1. CrAl [Fd-3m], -1.5% biaxial strain in the (110) plane: DFT-PBEsol theoretical band gap 0.28 eV
2. CdHg2S2Se [R3m], -1.5% isotropic strain within the (0001) plane: DFT-HSE06 theoretical band gap 0.64 eV
3. SrPbH2O2ClBr [P3m1], -0.8% strain applied along the [11-20] axis: DFT-HSE06 theoretical band gap 4.09 eV
4. Mg3BN3 [P4/mmm], +0.75% isotropic strain within the (100) plane: M11 theoretical band gap 6.23 eV
5. SnO2 [Ama2]: DFT-HSE06 theoretical band gap 3.97 eV; vs expt.: SnO2 (P42/mnm): band gap 3.5 eV (n-type electrode)
6. Al3In2P2Sb3 [Cm], on the lattice of Al3In2As2Sb3: DFT-HSE06 theoretical band gap 1.23 eV
7. InHSe [P-1]: rev-vdW-DF2 theoretical band gap 1.29 eV
8. MnIrZn4 [C2/m]: DFT (LDA) theoretical band gap 0.00 eV
9. NbVRu4Zn2 [P4/mmm], +0.5% uniaxial strain along [110]: DFT-PBEsol theoretical band gap 0.00 eV
10. C44H34N2Se6 [P-1]: r2SCAN+D3(BJ) theoretical band gap 0.00 eV
11. Hg6S4SeTe [P3m1], on the lattice of Cd6S4SeTe: DFT-HSE06 theoretical band gap 0.00 eV
12. Bi2YS4Cl [C2/m], pressurized to 1.5 GPa: DFT-HSE06 theoretical band gap 2.47 eV
13. PbSnMgTe3 [Imm2], +3% isotropic strain within the (100) plane: DFT-r2SCAN theoretical band gap 0.22 eV
14. C3HITe3 [P21/c], pressurized to 4 GPa: r2SCAN+D3(BJ) theoretical band gap 0.63 eV
15. ScCuS2O8 [C2/m]: TASK theoretical band gap 2.44 eV
16. K2TiBr6 [I4/m]: DFT-HSE06 theoretical band gap 2.82 eV
17. C14H4S12 [P-1]: mTASK theoretical band gap 1.87 eV
18. CaTl2Bi2 [P63/mmc]: HISS theoretical band gap 0.00 eV
19. GaSCl [P21/m]: N12 theoretical band gap 2.93 eV
20. Ir8Te5S7 [P1], -1.2% isotropic strain within the (001) plane: DFT-r2SCAN (remark: doubtful: the gap is so narrow that the bands may be crossed or inverted) theoretical band gap 0.07 eV
21. CuAl2PSe2 [I-4m2]: DFT-r2SCAN theoretical band gap 1.32 eV
22. In7Te [Fm-3m], -1.6% strain applied along the [111] axis: DFT-PBEsol theoretical band gap 0.00 eV
23. Ag2PbSiO4 [I-4], pressurized to 16 GPa: PBE0 theoretical band gap 3.08 eV
24. RbCrTeO6 [P312], at 5 GPa: DFT-HSE06 theoretical band gap 2.52 eV